When Mg1 Nb2 O6 (space group #136) is calculated with PBE, the ΔE vs. P-421m order is 0.199 meV per atom.